Simulation summary

## WTeSe, nanosheet
DFT-HSE06 results
remark: doubtful: it includes the strain energy of another functional's geometry
E_mix (reference: WTe2 and WSe2 sheets of the same type): -10.09 meV atom⁻¹

## W3Te2Se4, nanosheet
DFT-PBEsol results
remark: doubtful: the cell and its end members may not have kept one structure
E_mix (reference: WTe2 and WSe2 sheets of the same type): 8.645 meV atom⁻¹

## W4TeSe7, nanosheet
DFT-PBEsol results
remark: doubtful: the cell and its end members may not have kept one structure
E_mix (reference: WTe2 and WSe2 sheets of the same type): 5.389 meV atom⁻¹